{"compound": "(101) face of alpha-cristobalite SiO₂ carrying 4.9 hydroxyls per square nanometre as single silanols", "system": "C atom (in C6H17HfN2S; bonded to 3 H and N; one of 2 alike) of the adsorbed product of the step O-Hf(NEtMe)3* + H2S → O-Hf(NEtMe)2(SH)* + HNEtMe (earlier: Hf(NEtMe)4 binds at O-H and loses NEtMe as HNEtMe), θ = 0.61 nm⁻²", "method": "HSE06 ΔSCF on r²SCAN+rVV10 geometries", "remark": "its lab check passed, but had no case like this; the product may have lower forms", "BE(C 1s) relative to E_vac of the surface prior to adsorption (single-line experimental calibration) [eV]": 290.61}
{"compound": "surface-fluorinated monoclinic HfO₂(001) bearing 7.6 bridging fluorine atoms per square nanometer", "system": "C atom (bonded to O and 2 C; one of 2 alike) of intact adsorbed acetylacetone (enol), θ = 0.95 nm⁻²", "method": "r²SCAN ΔSCF on r²SCAN+rVV10 geometries", "remark": "its lab check passed, but had no case like this; one of several forms of this termination; the surface is metastable, as it has a lower form; less sure, as electrons probably drifted into a level that the hole pulls down", "BE(C 1s) relative to E_vac of the surface prior to adsorption (single-line experimental calibration) [eV]": 293.51}
{"compound": "bare amorphous Al2O3", "system": "C atom (bonded to H, N and C; one of 2 alike) of intact adsorbed pyridine, coverage 0.90 per nm²", "method": "HSE06 ΔSCF on r²SCAN+rVV10 geometries", "remark": "one small patch, and a learned potential made the glass; a bond of the surface opens", "BE(C 1s) relative to E_vac of the surface prior to adsorption (single-line experimental calibration) [eV]": 292.84}